{"compound": "BaTeH6", "space_group": "C2", "method": "HSE", "calculated smallest direct gap [eV]": 2.283}
{"compound": "vacancy-ordered double perovskite Cs2TeBr6", "space_group": "Fm-3m", "method": "GGA-PBEsol", "calculated smallest direct gap [eV]": 2.185}
{"compound": "monoclinic Ga2Se3", "system": "uniaxially strained by -1% along [001]", "method": "HSE", "calculated smallest direct gap [eV]": 2.123, "observed": "unstrained Ga2Se3 (β, Cc): band gap = 1.98 eV (300 K, electrical)"}
{"compound": "monoclinic Sr2CaO2I2", "space_group": "C2/m, No. 12", "method": "HSE", "calculated smallest direct gap [eV]": 4.508}
{"compound": "trigonal InSnO3", "space_group": "P-31m, No. 162", "system": "(0001) in-plane biaxial strain of -1.6%", "method": "HSE12", "calculated smallest direct gap [eV]": 3.033, "median energy of the optical transitions [eV]": 8.443}
{"compound": "Li2Ta2SeTe3", "space_group": "P3m1", "system": "at 4 GPa", "method": "HSE", "calculated smallest direct gap [eV]": 1.242, "hole mass (harmonic mean over directions) [m_e]": 0.634}
{"compound": "tetragonal CsRbH2Cl4", "space_group": "I422, No. 97", "system": "at 1.5 gigapascals", "method": "HSE", "calculated smallest direct gap [eV]": 6.902, "hole mass (harmonic mean over directions) [m_e]": 1.385}
{"compound": "Sr3Hf2S7", "space_group": "I4/mmm", "method": "r2SCANh", "calculated smallest direct gap [eV]": 1.879}
{"compound": "monoclinic Tl2CaMn2Te4", "space_group": "C2/m, No. 12", "method": "r2SCANh", "calculated smallest direct gap [eV]": 2.525, "largest spin moment on one atom [μB]": 4.369}
{"compound": "triclinic C18H12Br4", "space_group": "P-1, No. 2", "system": "(001)-plane biaxial strain: +2.4%, cell clamped out of plane", "method": "HSE06+D3", "calculated smallest direct gap [eV]": 2.250}
{"compound": "orthorhombic Al2AsSb", "space_group": "Aem2, No. 39", "system": "in the Ga2AsSb lattice", "method": "r²SCAN", "calculated smallest direct gap [eV]": 1.349}
{"compound": "rhombohedral Cs2Rb2HgSb2", "space_group": "R-3m, No. 166", "system": "in the Cs2K2HgSb2 lattice", "method": "HSE", "calculated smallest direct gap [eV]": 1.477}